Ba2Au7Sn (P-4m2, No. 115), Ge-for-Sn substitution, substituted fraction x = 1/4
functional: BEEF-vdW
remark: doubtful: it relaxed to a cell whose proportions differ from the given one's by over 8%
N(E) within ~0.4 eV of E_F: 0.359 states/eV per atom

Hf2Ni2Sn (P42/mnm, No. 136), (100) facet, slab thickness = 7.0 Å
functional: DFT (r2SCAN)
work function: 3.89 eV

RuAg6IrPd (Imm2, No. 44)
functional: SevenNet-l3i5 (machine-learned potential)
isotropic shear modulus μ (Hill approximation): 27.83 GPa
Young's modulus E in the Hill approximation: 77.38 GPa
highest phonon frequency at q = 0 for the cell used in the calculation: 193.2 cm^-1
mixing energy relative to RuAg6Pd2 and RuAg6Ir2 in the Immm structure: -20.11 meV atom⁻¹
polycrystalline Poisson's ratio ν (Hill average): 0.390
longitudinal sound velocity v_l (polycrystalline): 3.715 km/s

Rh3Al4 (R-3m), (10-11) surface, 10.7 Å film
functional: hybrid DFT (HSE06)
N(E) within ~0.2 eV of E_F: 0.369 states/eV per atom

YSi2 (yttrium disilicide), thin (110)-oriented layer, roughly 8 Å in thickness, outermost Y sites occupied by Sc
functional: HISS+SOC
calculated bandgap energy: 0.00 eV

Hf4AlP (P4/mcc), (101) surface, 4.1 Å film
functional: hybrid DFT (HSE06)
calculated bandgap energy: 0.00 eV

TaWS3Se, P-for-S substitution (site 1 of 3) in a sheet, substituted fraction x = 1/18
functional: MACE-MPA-0 (machine-learned potential)
energy of substitution: 1.42 eV

Nb (niobium metal) (Cccm, No. 66)
functional: DFT (r2SCAN)
cell parameter a: 2.903 Å
lattice parameter b: 5.242 Å
lattice parameter c: 14.57 Å
mass density: 8.349 g/cm³
average nearest-neighbor distance: 2.832 Å
minimum interatomic distance: 2.832 Å
expt.: Nb (cubic, Im-3m): density 8.57 g/cm³ (298 K)

Cd5ZnS4Te2 (P3m1, No. 156), neutral S monovacancy (site 2 of 4), cell size N_atoms = 36
functional: DFT (r2SCAN)
calculated widest gap in the density of states around E_F: 0.314 eV
calculated E_LUMO − E_HOMO: 0.314 eV

Na3Ca2TaO6 (Fddd, No. 70)
functional: hybrid DFT (HSE06)
calculated bandgap energy: 5.96 eV

Ti6O (C2/m, No. 12)
functional: hybrid DFT (HSE06)
N(E) within ~0.4 eV of E_F: 0.511 states/eV per atom

Mg3Te2Se (Immm)
functional: vdW-DF-cx
directionally averaged hole effective mass (harmonic mean): 0.497 m0
isotropic shear modulus μ (Hill approximation): 37.05 GPa
Young's modulus E in the Hill approximation: 90.32 GPa
polycrystalline Poisson's ratio ν (Hill average): 0.219
longitudinal sound velocity v_l (polycrystalline): 4.754 km/s
transverse acoustic velocity v_T in polycrystalline form: 2.852 km/s

BaYBi (I4/mmm, No. 139)
functional: PET-OMAD-S (machine-learned potential)
cell volume per atom: 36.3 Å³/atom

Sr2Zn3O5 (Immm, No. 71), neutral Zn monovacancy (4-fold site), cell size N_atoms = 50
functional: AK13
calculated widest gap in the density of states around E_F: 2.049 eV
calculated E_LUMO − E_HOMO: 0.000 eV

SrCaSi (P31m), Zn substituting for Si (next to 6 Ca and 3 Sr), 1 in 9
functional: hybrid DFT (HSE06)
net spin magnetisation per cell: 4 μ_B
max. atomic spin moment m_s: 0.163 μ_B

Cd4ZnSeTe4 (R3m, No. 160)
functional: DFT (PBEsol)
cell volume per atom: 31.7 Å³/atom